Computed values

formula & system & theory & remark & result \\
\hline
calcium- and titanium-codoped wurtzite AlN, with 16.7% and 16.7% of cation sites occupied, respectively & zero stress, one Al$_{32}$Ca$_8$Ti$_8$N$_{48}$ special quasirandom structure (SQS), single-domain & r²SCAN & not checked against measurements & piezoelectric constant e33 1.37 C/m²; piezoelectric constant e31 -0.59 C/m²; piezoelectric constant e15 -0.27 C/m²; piezoelectric constant e31,f of a clamped film -1.21 C/m² \\
zinc- and germanium-codoped wurtzite AlN, with 25% and 25% of cation sites occupied, respectively & zero stress, one Al$_{24}$Zn$_{12}$Ge$_{12}$N$_{48}$ special quasirandom structure (SQS), single-domain & HSE06 & not checked against measurements & piezoelectric constant e33 0.97 C/m²; piezoelectric constant e31 -0.44 C/m²; piezoelectric constant e15 -0.31 C/m²; piezoelectric constant e31,f of a clamped film -0.70 C/m² \\
calcium- and zirconium-codoped wurtzite AlN, with 4.17% and 4.17% of cation sites occupied, respectively & zero stress, one Al$_{44}$Ca$_2$Zr$_2$N$_{48}$ special quasirandom structure (SQS), single-domain & LDA & not checked against measurements & piezoelectric constant e33 1.89 C/m²; piezoelectric constant e31 -0.69 C/m²; piezoelectric constant e15 -0.37 C/m²; piezoelectric constant e31,f of a clamped film -1.43 C/m² \\
magnesium- and silicon-codoped wurtzite AlN, with 8.33% and 8.33% of cation sites occupied, respectively & single-domain (0001) epitaxial film, -1% biaxial strain, alloy modeled by one Al$_{40}$Mg$_4$Si$_4$N$_{48}$ SQS & PBEsol & not checked against measurements & piezoelectric constant e33 1.38 C/m²; piezoelectric constant e31 -0.68 C/m²; piezoelectric constant e15 -0.42 C/m²; piezoelectric constant e31,f of a clamped film -1.09 C/m² \\
wurtzite Al$_{0.75}$Sc$_{0.25}$N with 4.17% Hf on the cation sublattice and 4.17% C on the anion sublattice & zero stress, one Al$_{34}$Sc$_{12}$Hf$_2$C$_2$N$_{46}$ special quasirandom structure (SQS), single-domain & LDA & not checked against measurements & piezoelectric constant e33 2.84 C/m²; piezoelectric constant e31 -0.84 C/m²; piezoelectric constant e15 -0.25 C/m²; piezoelectric constant e31,f of a clamped film -2.73 C/m² \\
wz-AlN containing Mg and Hf at overall cation-site fractions of 12.5% and 12.5%, with the dopants filling consecutive (0001) cation layers in turn & fully relaxed Al$_{36}$Mg$_6$Hf$_6$N$_{48}$ supercell, single-domain & HSE06 & not checked against measurements & piezoelectric constant e33 1.32 C/m²; piezoelectric constant e31 -0.47 C/m²; piezoelectric constant e15 -0.43 C/m²; piezoelectric constant e31,f of a clamped film -0.95 C/m² \\
zinc- and zirconium-codoped wurtzite AlN, with 8.33% and 8.33% of cation sites occupied, respectively & single-domain (0001) epitaxial film, -2% biaxial strain, alloy modeled by one Al$_{40}$Zn$_4$Zr$_4$N$_{48}$ SQS & r²SCAN & not checked against measurements & piezoelectric constant e33 1.34 C/m²; piezoelectric constant e31 -0.77 C/m²; piezoelectric constant e15 -0.47 C/m²; piezoelectric constant e31,f of a clamped film -1.19 C/m² \\
polar orthorhombic (Pca21) ZrO2 with Y on 12.5% of the cation sites and compensating vacancies on 3.12% of the O sites, with the dopants clustered on neighbouring sites & stress-free, Zr28Y4O62 cell, single domain, axis 1 the long one and 3 along the polarization as counted from fluorite & PBEsol & not checked against measurements; the polar phase is strongly distorted & piezoelectric constant e33 -0.14 C/m²; piezoelectric constant e31 -0.17 C/m²; piezoelectric constant e32 -0.88 C/m²; piezoelectric constant e15 0.20 C/m²; piezoelectric constant e24 0.88 C/m² \\
polar orthorhombic (Pca21) Hf0.5Zr0.5O2 with Sr on 6.25% of the cation sites and compensating vacancies on 3.12% of the O sites & (111) film at -2% biaxial strain, one quasi-random Hf15Zr15Sr2O62 cell, single domain, axis 1 the long one and 3 along the polarization as counted from fluorite & r²SCAN & not checked against measurements & piezoelectric constant e33 -1.33 C/m²; piezoelectric constant e31 -0.57 C/m²; piezoelectric constant e32 -1.80 C/m²; piezoelectric constant e15 -0.04 C/m²; piezoelectric constant e24 0.65 C/m² \\
wurtzite GaN doped with 16.7% In on the cation sites & single-domain (0001) epitaxial film, -2% biaxial strain, alloy modeled by one Ga$_{40}$In$_8$N$_{48}$ SQS & PBEsol & not checked against measurements & piezoelectric constant e33 0.61 C/m²; piezoelectric constant e31 -0.66 C/m²; piezoelectric constant e15 -0.42 C/m²; piezoelectric constant e31,f of a clamped film -0.82 C/m² \\
Zr-substituted polar orthorhombic HfO$_2$ (50% of cation sites) with plane-by-plane dopant filling of adjacent cation planes normal to the Pca2_1 c axis & at zero stress, Hf$_{16}$Zr$_{16}$O$_{64}$ supercell without domain walls, tensor axes: 1 long axis, 3 along P (P = 0 in fluorite) & LDA & not checked against measurements & piezoelectric constant e33 -1.60 C/m²; piezoelectric constant e31 -1.23 C/m²; piezoelectric constant e32 -1.52 C/m²; piezoelectric constant e15 -0.17 C/m²; piezoelectric constant e24 0.75 C/m² \\
wurtzite AlN doped with 16.7% Y on the cation sites & single-domain (0001) epitaxial film, +1% biaxial strain, alloy modeled by one Al$_{40}$Y$_8$N$_{48}$ SQS & PBEsol & not checked against measurements & piezoelectric constant e33 2.12 C/m²; piezoelectric constant e31 -0.72 C/m²; piezoelectric constant e15 -0.33 C/m²; piezoelectric constant e31,f of a clamped film -1.69 C/m² \\